Simulation summary

According to HSE06@PBE, Si5GeN8 (Pm) has a calculated widest DOS gap near the Fermi level EF of 5.427 eV and a calculated energy gap between occupied and unoccupied states of 5.427 eV. According to r²SCAN, an In2GaSb3(010) slab (Imm2) (6.8 Å film) has an ionization potential (IP) of 4.68 eV. At the LDA level, an ordered InAs0.8Sb0.2(11-20) slab (R3m) (8.7 Å film) (remark: doubtful: it includes the strain energy of another functional's geometry) shows a surface energy of 0.57 J/m². According to PET-OMat-S+D3(BJ) (machine-learned potential), HfSnS2Se2 (P2/m) has a GH of 22.00 GPa, a Young's modulus (Voigt–Reuss–Hill average) of 55.24 GPa and a νH of 0.256.